DFT results

According to PBEsol, an yttrium adatom on rhodium (110) (remark: the same calculation in r2SCAN+rVV10 missed its lab check on barriers) has an E_d (hopping, easiest direction) of 0.098 eV, an activation energy for adatom hopping in the second easiest direction of 1.253 eV and an energy barrier for the exchange mechanism with a surface atom of 0.662 eV.

At the HISS level, a Si dangling bond (backed by two Si and one Ge, a centre of the Pb family) near the interface of SiO₂/Si₀.₅Ge₀.₅(001) strained to Si (0.9 Å into the Si0.5Ge0.5 from interface 1, total charge 0, reaction: Si-H → bare Si + H in a nearby bond) (remark: one path at one site in one model; the products have a lower arrangement; the same calculation in HSE06 missed its lab check) shows an E_FS − E_IS of 2.14 eV.

At the r2SCAN level, Sn solute atom at the [11̄0]-axis Σ3 symmetric tilt CSL boundary on the (112) plane of bcc W (solute concentration at the boundary of 1 atom/0.74 nm²) (remark: only its sign was checked against measurements) shows a free-surface minus interface segregation energy per solute atom (Rice-Wang, negative = embrittling), with the most stable site on either fracture surface of -3.10 eV and a ΔW_sep (solute at its lowest-energy fracture-surface site) of -0.67 J m⁻².

According to ωB97X-D3(BJ), the gas-phase silylation RhCl3 + SiHCl3 → Rh(SiCl3)Cl2 + HCl has a H-Cl bond length in the second product (bond formed by the reaction) of 1.28 Å and a Mayer bond order of the new H-Cl bond in the second product of 0.99.